First-principles data

## Bi<sub>4</sub>Sr<sub>8</sub>OF<sub>2</sub> (I4/mmm)
r²SCAN+rVV10 results
bulk modulus: 43 GPa

## Mo2Tc (P-3m1), (02-21) surface
r²SCAN+rVV10 results
work function: 3.9 eV